DFT results

Task: estimate the r²SCAN+rVV10 result for (Y, Cl) co-doped anatase TiO2 (1 Y_Ti + 1 Cl_O in 8 f.u.) (lowest arrangement found, stress-free, space group Cm, the ideal anatase cell's axes a ≤ b) (remark: not checked against measurements; functionals give different space groups).
Answer: lattice constant a 3.849 Å, cell parameter along the b axis 3.851 Å, c 9.984 Å, formula unit volume V_fu 36.93 Å^3 and max. cell-angle deviation from 90° 3.3 degrees

Task: estimate the r2SCAN result for polar orthorhombic (Pca21) Hf0.5Zr0.5O2 with Ce on 12.5% of the cation sites ((111) film at -2% biaxial strain, one quasi-random Hf14Zr14Ce4O64 cell) (remark: not checked against measurements).
Answer: a 5.252 Å, unit-cell edge b 5.077 Å and lattice parameter c 5.119 Å

Task: estimate the PBEsol result for a perovskite cell of 8 SrTiO3 units with 4 of its strontium atoms replaced by calcium (one quasi-random cell, (110) film at +2% biaxial strain, space group P1, pseudocubic axes a ≤ b) (remark: not checked against measurements; for one orientation of the dopants).
Answer: lattice constant a 3.838 Å, cell parameter along the b axis 3.924 Å, c 3.940 Å and formula unit volume V_fu 59.32 Å^3

Q: What does PBEsol give for a coherent, periodic (110) multilayer of perovskite-phase SrTiO3 and SrZrO3 (1 and 1 cation planes in turn, stress-free, space group P21, pseudocubic axes a ≤ b) (remark: not checked against measurements)?
A: The lattice constant a is 3.978 Å, the cell parameter along the b axis is 3.982 Å, the c is 4.064 Å, the formula unit volume V_fu is 64.37 Å^3, the mean octahedron–anion–octahedron bond angle is 160.6 degrees and the max. cell-angle deviation from 90° is 0.1 degrees.

Q: What does HSE06 give for GaN (wurtzite), Ca content 25% and Ge content 25% of cation sites (stress-free, one quasi-random Ga24Ca12Ge12N48 cell) (remark: not checked against measurements)?
A: The a is 3.329 Å and the lattice parameter c is 5.285 Å.

Task: estimate the HSE06 result for polar orthorhombic (Pca21) ZrO2 with In on 3.12% of the cation sites and Ta on 3.12% of the cation sites (stress-free, one quasi-random Zr30InTaO64 cell) (remark: not checked against measurements).
Answer: a 5.269 Å, unit-cell edge b 5.054 Å and lattice parameter c 5.082 Å

Q: What does LDA give for Al0.75Sc0.25N (wurtzite), Mg content 4.17% and Hf content 4.17% of cation sites (stress-free, one quasi-random Al32Sc12Hf2Mg2N48 cell) (remark: not checked against measurements)?
A: The a is 3.238 Å and the lattice parameter c is 4.938 Å.

Task: estimate the r²SCAN+rVV10 result for aluminum-doped wurtzite Ga0.75Sc0.25N (16.7% of cation sites) (stress-free, one quasi-random Ga28Sc12Al8N48 cell).
Answer: a 3.257 Å and lattice parameter c 5.150 Å